Computed values

alpha-aluminium oxide (R-3c), C_O-Y_Al complex, most stable geometry for each charge state / DD-r2SCAN (remark: not checked against measurements) / relaxation volume in charge state -1 with the Fermi level at the valence band maximum 20.0 Å3 / relaxation volume of the defect with charge -1, electron chemical potential at the CBM 11.9 Å3
4H-carborundum (P63mc), C_Si-Cl_C complex, 4H polytype, charge +2, spin 1/2, on the hexagonal site of Si and the quasi-cubic site of C, about Cs symmetry, nucleus: Si with 4 C at 1.87 to 1.91 Å, 2.61 Å from the atom with the most spin, mean of 2 alike / DD-PBE0 on HSE06 geometries (remark: the isotropic part lacks core polarization) / isotropic part of the ²⁹Si hyperfine tensor -54.5 MHz / anisotropic ²⁹Si hyperfine constant b (A∥ = a + 2b) -3.37 MHz
SiCl4* on O-precovered Ni-terminated δ-Ni2Si(100) (cell axes ordered b < a < c, 7.6 O per nm²), in-plane cell area 1.05 nm² / rev-vdW-DF2 (remark: this method missed its lab check on clean surfaces; the surface itself rearranges; the layer rearranges into a lower form than its reference; may include a further rebuilding of the surface) / adsorption energy ΔE_ads (exothermic negative) -0.71 eV / ΔE_ads relative to the clean surface (positive = weaker adsorption) 0.24 eV
short-circuited Ni(001)/wurtzite AlN(0001)/Ni(001) capacitor, ferroelectric: 8 cation layers, single domain, electrodes: FCC Ni strained to the ferroelectric, interfaces: abrupt / r2SCAN+rVV10 (remark: not checked against measurements; the electrode is strained by up to 5.8%) / P_z(film center)/P_z(bulk) 100 %
Mo((CH3)3CN)2Cl2* → Mo((CH3)3CN)Cl2* + (CH3)3CN* on Mo(110) with 14.3 Zn nm⁻² preadsorbed, in-plane cell area 1.75 nm² / rev-vdW-DF2 (remark: this method missed its lab check on clean surfaces' barriers; the barrier may be far too high, as the top wasn't joined to the reactant; no saddle, as the path falls straight to the products) / E_a,app along the proposed path (gas-phase reactant as reference) -0.23 eV
monoclinic zirconium oxide, As_O center, O site in a shell of 3 Zr, mean radius 2.09 Å, charge states +3 and +2 with net moments of 0 μB and 1 μB respectively, the +3 state being metastable / HISS (remark: it has rearranged away from the named sites; one charge is never the lowest (negative U); this method missed its lab check) / (2+/3+) charge transition level above the VBM 3.50 eV / (2+/3+) charge transition level below the CBM 2.64 eV
amorphous HfO2 with 6.7 OH per nm², N atom (bonded to 2 C and Si) of intact adsorbed SiH2(NMe2)2, coverage 0.84 per nm² / r2SCAN+rVV10 (remark: one small patch, and a learned potential made the glass) / interatomic distance between bonded N and C atoms 1.45 Å / interatomic distance between bonded N and Si atoms 1.69 Å / height z (z = 0 at the top heavy atom of the adsorbate-free surface) 0.3 Å
reactant adduct in the vapor-phase ligand-exchange step NbHF4 + BH3 → NbH2F3 + BH2F, singlet spin state / PBE0-D3(BJ)//ωB97X-D3(BJ) (remark: not checked against measurements) / H_rel (298 K, separated reactants as zero) -126.0 kJ/mol
Al(CH3)2Cl adsorbed on Al-terminated RuAl(100) precovered with 5.6 Cl per nm², in-plane cell area 1.07 nm² / rev-vdW-DF2 (remark: the search may have missed a lower arrangement of the layer) / d_min(Al_ads-Al_surf) 2.50 Å / d_min(Al–Ru), adsorbate Al to surface Ru 2.64 Å / d_min(C–Al), adsorbate C to surface Al 2.19 Å / d_min(Cl–Al), adsorbate Cl to surface Al 2.47 Å / longest intra-adsorbate Al-C bond length 2.09 Å / Al-Cl bond length of the adsorbed species 2.24 Å
bare θ-TaN(0001), ending in Ta, ordered monolayer of the thiol C18H38S (R-SH → RS* + ½ H2, R = octadecyl), grafting density 5.38 molecules/nm², 2 per simulation cell / BEEF-vdW on rev-vdW-DF2 geometries (remark: not checked against measurements; the uncoated surface has a lower, rebuilt form) / energy change per molecule on reaction of the gas with the uncoated surface (negative if energy is released) -3.30 eV
the reaction HCl* → Cl* + H* on Ni(111) / RPBE//rev-vdW-DF2 (remark: not checked against measurements) / reaction energy E_rxn, non-interacting separate adsorbates -1.41 eV
bare GaSb(110), recoil ejection of Sb from the surface, kick along the outward normal to the Sb atom, which has 3 Sb-Ga bonds to the surface and is outermost, 1.58 nm² cell at 0 K / r2SCAN molecular dynamics (remark: not checked against measurements) / threshold recoil energy E_th 7.71 eV / recoil threshold energy normalised by the frozen-atom removal energy 1.50